{"compound": "ordered PtS0.5SeTe0.5", "space_group": "P21", "system": "ultrathin sheet, 4-layer stack", "method": "LDA", "remark": "doubtful", "EA [eV]": 5.53}